With r2SCAN+rVV10 with HSE06 band edges, we obtain for ZnGeP2(110) (I-42d) with an AlP(110) (F-43m) overlayer, coincidence cell 4 (remark: this method missed its lab check) a valence offset (film less substrate) of -0.67 eV and a conduction offset (film less substrate) of -0.27 eV.
With r2SCAN+rVV10, we obtain for the RbAlF4(001) (P4/mbm)/MgTe(10-10) (P6_3mc) interface a work of separation of 0.09 J/m², a shortest distance across of 3.86 Å and an interface dipole of -0.04 eV.
With r2SCAN, we obtain for a Ba contact to H-terminated diamond(110) an interface energy of -0.53 J/m².
Calculations on the LaScO3(001) (Pnma)/Ni(110) (Fm-3m) interface with r2SCAN+rVV10 (remark: this method missed its lab check) yield an electronic permittivity of the film along the normal of 4.73.
Calculations on the As2Te3(201) (C2/m)/SrO(100) (Fm-3m) interface with r2SCAN+rVV10 yield a work of separation of 0.32 J/m², a shortest distance across of 2.85 Å and an interface dipole of 0.84 eV.
With r2SCAN+rVV10, we obtain for AgMg(110) on SiC(110) (zinc blende structure) (remark: this method failed its lab check) a work of separation of 2.12 J/m², a work of adhesion (at most twice the metal's surface energy) of 2.12 J/m² and a contact angle of 18 degrees.
Calculations on the Ta2Se3(10-1) (P2_1/m)/BaTiO3(110) (P4mm) interface with r2SCAN+rVV10 (remark: this method failed a lab check: work of separation) yield a work of separation of 0.71 J/m².
Calculations on the 2D heterostructure PtTeSe/MoTeS with r2SCAN+rVV10 with HSE06 band edges (remark: this method failed a lab check: barrier for holes) yield a hole barrier from the lower sheet into the upper of -0.535 eV.
Calculations on amorphous Si0.8Sm0.2O1.9/GaN with r2SCAN with hybrid band edges (remark: a learned potential made the glass; this method failed a lab check: barrier for electrons; 4f levels left out) yield an electron barrier of 3.711 eV.
With r2SCAN with hybrid band edges, we obtain for amorphous Sm0.6Y0.4O1.5/GaN (remark: a learned potential made the glass; this method failed a lab check: barrier for electrons; 4f levels left out) an electron barrier of 1.165 eV.
With r2SCAN+rVV10, we obtain for the Bi(01-12) (R-3m)/MgSe2(100) (Pa-3) interface (remark: this method failed a lab check: work of separation) a work of separation of 0.47 J/m².
With r2SCAN+rVV10 with HSE06 band edges, we obtain for CuGaS2(103) (I-42d) with a Sr2Ge(100) (Pnma) overlayer a valence offset (film less substrate) of 0.53 eV and a conduction offset (film less substrate) of -0.87 eV.